DFT results

At the rev-vdW-DF2 level, Cl_N in free-standing monolayer h-BN (remark: the conduction band edge is a weakly bound state; such values missed their lab check) shows a transition level below conduction band (+2/+1) of 5.25 eV, a transition level below conduction band (+1/0) of 4.91 eV and a transition level below conduction band (0/-1) of -0.09 eV.

At the r2SCAN meta-GGA level, substitutional Cl at the O site in a-InGaZnO with In:Ga:Zn = 3:1:1 (at an O site originally bonded to Ga at 1.83 Å, In at 2.07 Å, In at 2.20 Å) (remark: a learned potential made the glass; not checked against measurements; one site in one model; in a larger cell the conduction band may take its electrons; includes a lasting rearrangement of the glass) shows a transition level below conduction band (+1/-1) of -1.07 eV.

At the DD-PBE0 level, an O vacancy in amorphous InGaZnO4 of low density (5.53 g/cm³) (168-atom sample no. 2) (remark: a learned potential made the glass; not checked against measurements) shows a transition level below conduction band (+2/0, between each charge's most stable site) of 0.33 eV.

At the HSE06 hybrid DFT level, O interstitial in amorphous In-Zn-O (In:Zn = 1:1) (at a site where it rests at charge 0 as a peroxide ion, with O bonded to Zn at 2.12 Å, In at 2.19 Å, and O bonded to In at 2.25 Å, In at 2.34 Å, In at 2.55 Å) (remark: a learned potential made the glass; not checked against measurements, and a related check on crystals missed; the RPA puts such levels lower in energy; one site in one model; includes a lasting rearrangement of the glass) shows a transition level below conduction band (0/-2) of 0.38 eV.

According to HSE06 hybrid DFT, substitutional Cl at the O site in a-InGaZnO with In:Ga:Zn = 4:2:3 (at an O site originally bonded to In at 2.07 Å, In at 2.10 Å, In at 2.17 Å) (remark: a learned potential made the glass; not checked against measurements; one site in one model; the ion has left its site, so it's more like an interstitial near a neutral vacancy) has a transition level below conduction band (+1/-1) of -0.73 eV.

At the r2SCAN meta-GGA level, interstitial H in amorphous In-Ga-Zn-O with an In:Ga:Zn atomic ratio of 2:1:2 (161-atom sample no. 3) (remark: a learned potential made the glass; not checked against measurements; the RPA puts such levels lower in energy) shows a transition level below conduction band (+1/-1, between each charge's most stable site, counting only the hydride at -1) of -1.20 eV.

At the r2SCAN meta-GGA level, N on O's site in amorphous In-Ga-Zn oxide (In:Ga:Zn = 2:2:1) (at an O site originally bonded to Ga at 1.83 Å, Zn at 1.99 Å, In at 2.18 Å) (remark: a learned potential made the glass; not checked against measurements, and a related check on crystals missed; the RPA puts such levels lower in energy; one site in one model) shows a transition level below conduction band (+1/-1) of 0.62 eV.

At the r2SCAN meta-GGA level, O-site N in amorphous In-Ga mixed oxide ([In]:[Ga] = 1:1) (at an O site originally bonded to Ga at 1.84 Å, Ga at 1.84 Å, In at 2.18 Å) (remark: a learned potential made the glass; not checked against measurements, and a related check on crystals missed; a single hole may be bound too weakly; one site in one model) shows a transition level below conduction band (0/-1) of 0.12 eV and a transition level above valence band (0/-1) of 1.63 eV.

At the HSE06 hybrid DFT level, O-site Cl in amorphous Ga-Zn mixed oxide ([Ga]:[Zn] = 1:1) (at an O site originally bonded to Ga at 1.83 Å, Ga at 1.84 Å, Zn at 1.98 Å) (remark: a learned potential made the glass; not checked against measurements; one site in one model; the ion has left its site, so it's more like an interstitial near a neutral vacancy) shows a transition level below conduction band (+1/-1) of 0.07 eV.

According to HSE06 hybrid DFT, O interstitial in amorphous In-Zn-O (In:Zn = 1:3) (at a site where it rests at charge 0 as a peroxide ion, with O bonded to Zn at 1.94 Å, In at 2.17 Å, and O bonded to Zn at 1.98 Å, In at 2.24 Å, In at 2.63 Å) (remark: a learned potential made the glass; not checked against measurements, and a related check on crystals missed; a single hole may be bound too weakly; one site in one model; includes a lasting rearrangement of the glass) has a transition level below conduction band (-1/-2) of 1.05 eV and a transition level above valence band (-1/-2) of 1.09 eV.

According to HSE06 hybrid DFT, interstitial H in amorphous Ga-Zn oxide (Ga:Zn = 1:2) (mean over samples) (remark: a learned potential made the glass; not checked against measurements; the RPA puts such levels lower in energy) has a transition level below conduction band (+1/-1, between each charge's most stable site, counting only the hydride at -1) of -0.41 eV and a transition level below conduction band (+1/-1, between each charge's most stable site) of -0.38 eV.

At the HISS level, interstitial oxygen in amorphous Ga2O3 (at a site where it rests at charge 0 as a peroxide ion, with O bonded to Ga at 1.92 Å, Ga at 2.08 Å, and O bonded to Ga at 1.89 Å, Ga at 2.10 Å) (remark: a learned potential made the glass; not checked against measurements, and a related check on crystals missed; a single hole may be bound too weakly; one site in one model; includes a lasting rearrangement of the glass) shows a transition level below conduction band (-1/-2) of 2.38 eV and a transition level above valence band (-1/-2) of 2.35 eV.

At the HSE06 (relaxed in HSE06) level, Cl on O's site in amorphous Ga-Zn oxide (Ga:Zn = 5:1) (at an O site originally bonded to Ga at 1.87 Å, Ga at 1.93 Å, Ga at 1.95 Å) (remark: a learned potential made the glass; not checked against measurements; one site in one model; includes a lasting rearrangement of the glass) shows a transition level below conduction band (+1/-1) of 0.01 eV.

According to r2SCAN meta-GGA, a peroxide O-O dimer (self-trapped holes, defect charge +2) in amorphous In-Ga-O (1:2 In:Ga) (mean over sites at the top of the valence band) (remark: a learned potential made the glass; not checked against measurements, and a related check on crystals missed) has a transition level below conduction band (+2/0) of 1.58 eV and a transition level above valence band (+2/0) of 0.26 eV.

According to HSE06 hybrid DFT, substitutional N at the O site in a-InGaZnO with In:Ga:Zn = 1:1:4 (at an O site originally bonded to Zn at 1.97 Å, Zn at 1.97 Å, In at 2.08 Å, In at 2.48 Å) (remark: a learned potential made the glass; not checked against measurements, and a related check on crystals missed; the RPA puts such levels lower in energy; one site in one model) has a transition level below conduction band (+1/-1) of 0.68 eV.

According to HSE06 (relaxed in HSE06), an O vacancy in amorphous In-Ga-Zn oxide (In:Ga:Zn = 10:1:1) (177-atom sample no. 1) (remark: a learned potential made the glass; not checked against measurements; the RPA puts such levels lower in energy) has a transition level below conduction band (+2/0, between each charge's most stable site) of -0.48 eV.

At the HSE06 (relaxed in HSE06) level, substitutional F at the O site in a-InGaZnO with In:Ga:Zn = 5:1:6 (at an O site originally bonded to Zn at 1.97 Å, In at 2.05 Å, In at 2.12 Å, Zn at 2.33 Å) (remark: a learned potential made the glass; not checked against measurements; one site in one model; includes a lasting rearrangement of the glass) shows a transition level below conduction band (+1/-1) of -1.26 eV.

According to r2SCAN meta-GGA, O-site N in amorphous Ga-Zn mixed oxide ([Ga]:[Zn] = 1:5) (at an O site originally bonded to Zn at 1.85 Å, Zn at 1.94 Å, Zn at 2.02 Å, Zn at 2.44 Å) (remark: a learned potential made the glass; not checked against measurements, and a related check on crystals missed; the RPA puts such levels lower in energy; one site in one model; includes a lasting rearrangement of the glass) has a transition level below conduction band (+1/-1) of 0.69 eV.

At the DD-PBE0 level, interstitial O in amorphous In-Ga-Zn-O with an In:Ga:Zn atomic ratio of 4:1:1 (at a site where it rests at charge 0 as a peroxide ion, with O bonded to In at 2.12 Å, Ga at 2.18 Å, and O bonded to Zn at 1.97 Å, In at 2.12 Å) (remark: a learned potential made the glass; not checked against measurements, and a related check on crystals missed; a single hole may be bound too weakly; one site in one model; includes a lasting rearrangement of the glass; a lower form of another sort isn't counted) shows a transition level below conduction band (0/-1) of 1.09 eV, a transition level below conduction band (-1/-2) of 1.77 eV, a transition level above valence band (0/-1) of 1.88 eV and a transition level above valence band (-1/-2) of 1.20 eV.

According to HSE06 hybrid DFT, F on O's site in amorphous In-Ga-Zn oxide (In:Ga:Zn = 5:1:3) (at an O site originally bonded to Ga at 1.85 Å, Zn at 1.94 Å, Zn at 1.95 Å) (remark: a learned potential made the glass; not checked against measurements; one site in one model) has a transition level below conduction band (+1/-1) of -0.61 eV.

At the HSE06 (relaxed in HSE06) level, interstitial O in amorphous In-Ga-Zn-O with an In:Ga:Zn atomic ratio of 3:1:2 (mean over sites) (remark: a learned potential made the glass; not checked against measurements, and a related check on crystals missed; the RPA puts such levels lower in energy) shows a transition level below conduction band (0/-2) of 0.75 eV.

According to HISS, substitutional N at the O site in a-InGaZnO with In:Ga:Zn = 3:2:1 (mean over sites) (remark: a learned potential made the glass; not checked against measurements, and a related check on crystals missed) has a transition level below conduction band (+1/-1) of 1.31 eV and a transition level above valence band (+1/-1) of 2.05 eV.

At the HSE06 (relaxed in HSE06) level, interstitial O in amorphous In-Zn oxide (In:Zn = 1:5) (at a site where it rests at charge 0 as a peroxide ion, with O bonded to In at 2.13 Å, In at 2.44 Å, and O bonded to Zn at 1.97 Å, Zn at 2.07 Å, In at 2.22 Å) (remark: a learned potential made the glass; not checked against measurements, and a related check on crystals missed; the RPA puts such levels lower in energy; one site in one model) shows a transition level below conduction band (0/-2) of 0.99 eV.

At the HISS level, interstitial O in amorphous In-Ga-Zn-O with an In:Ga:Zn atomic ratio of 1:1:2 (at a site where it rests at charge 0 as a peroxide ion, with O bonded to Zn at 2.01 Å, In at 2.17 Å, and O bonded to Zn at 1.97 Å, In at 2.29 Å) (remark: a learned potential made the glass; not checked against measurements, and a related check on crystals missed; a single hole may be bound too weakly; one site in one model; includes a lasting rearrangement of the glass) shows a transition level below conduction band (0/-1) of 0.72 eV, a transition level below conduction band (-1/-2) of 1.69 eV, a transition level above valence band (0/-1) of 2.70 eV and a transition level above valence band (-1/-2) of 1.73 eV.